Computed values

## monoclinic ordered Sn$_{0.5}$Si$_{0.5}$O$_{2}$ in C2, (100) in-plane biaxial strain of -3%
PBE results
longest distance from Si to its first shell of neighbours: 1.642 Å
strain normal to the (100) plane: 0.930 %

## triclinic SiO$_{2}$ in P1, (001) in-plane biaxial strain of +0.5%
PBEsol results
longest distance from Si to its first shell of neighbours: 1.653 Å
strain normal to the (001) plane: -0.537 %

## monoclinic ordered Ge$_{0.2}$Si$_{0.8}$C in Cm, [010] axis strained uniaxially by +1.5%
PBE results
longest distance from Si to its first shell of neighbours: 1.921 Å
mean transverse strain: -0.224 %

## RuNiGeSi in Pm, -2% biaxial strain in the (001) plane
PBE results
longest distance from Si to its first shell of neighbours: 2.670 Å
strain normal to the (001) plane: 1.822 %

## orthorhombic ordered PtSi$_{0.5}$Ge$_{0.5}$ in Pmc2$_{1}$
PBE results
longest distance from Si to its first shell of neighbours: 2.992 Å

## orthorhombic ScNbSi$_{2}$ in Pmc2$_{1}$
PBE results
longest distance from Si to its first shell of neighbours: 2.849 Å

## CoNi3Si4 in Pmc21, +0.8% biaxial strain in the (001) plane
PBE results
longest distance from Si to its first shell of neighbours: 2.649 Å
strain normal to the (001) plane: -0.783 %

## orthorhombic SrHg$_{2}$Si$_{2}$ in Imm2, (001) in-plane biaxial strain of +1.2%
PBE results
longest distance from Si to its first shell of neighbours: 2.791 Å
strain normal to the (001) plane: -0.739 %

## monoclinic ordered Sn$_{0.25}$Si$_{0.75}$O$_{2}$ in P2/m, (001) in-plane biaxial strain of -0.8%
PBEsol results
longest distance from Si to its first shell of neighbours: 1.821 Å
strain normal to the (001) plane: 0.807 %

## orthorhombic ZrSi$_{3}$O$_{8}$ in Fmm2, (100) in-plane biaxial strain of +3%
r2SCAN results
longest distance from Si to its first shell of neighbours: 1.631 Å
strain normal to the (100) plane: -2.949 %

## orthorhombic NiSi in Pnma, (001) in-plane biaxial strain of +1.6%
PBEsol results
longest distance from Si to its first shell of neighbours: 2.707 Å
strain normal to the (001) plane: -1.718 %

## Co3NiSi8 in C2/m, -1% uniaxial strain along [100]
PBE results
longest distance from Si to its first shell of neighbours: 2.353 Å
mean transverse strain: 0.292 %

## monoclinic NbWSi$_{4}$ in C2/m, (100) in-plane biaxial strain of +0.75%
PBE results
longest distance from Si to its first shell of neighbours: 2.723 Å
strain normal to the (100) plane: -0.300 %

## orthorhombic TiNb$_{2}$TaSi$_{4}$ in Pmm2, [100] axis strained uniaxially by +2%
PBEsol results
longest distance from Si to its first shell of neighbours: 2.964 Å
mean transverse strain: -1.079 %

## monoclinic ordered Sn$_{0.5}$Ge$_{0.5}$Si$_{2}$N$_{4}$ in Pm, (001) in-plane biaxial strain of -1.5%
PBE results
longest distance from Si to its first shell of neighbours: 1.802 Å
strain normal to the (001) plane: 1.181 %

## orthorhombic Ta$_{2}$NbSi$_{6}$ in C222
r2SCAN results
longest distance from Si to its first shell of neighbours: 2.841 Å